DFT results

Y3NpS4 (space group R-3m) by DFT (r2SCAN) => neptunium site moment 3.74 μB